First-principles data

Formula & Space group & lab value & Method & Formation enthalpy [eV/atom] \\
\hline
NiInO3 & P21/c & - & r²SCAN+U & -1.41 \\
monoclinic SiO & #5 & SiO (amorphous): formation enthalpy = -103 kcal/mol, or -2.23 eV/atom & DFT (r2SCAN) & -2.22 \\
monoclinic Ni4Ta2Ca & #12 & - & DFT (r2SCAN) & -0.21 \\
tetragonal Mn3NiAc4O12 & #128 & - & r²SCAN+U & -2.93 \\
Zn2Co2FeO5 & C2 & - & r²SCAN+U & -1.44 \\
triclinic ScCuSrF6 & #2 & - & DFT (r2SCAN) & -3.54 \\
InAlSnO4 & Pnma & - & r²SCAN+rVV10 & -2.10 \\
rhombohedral Co3Th & #166 & - & DFT (r2SCAN) & -0.04 \\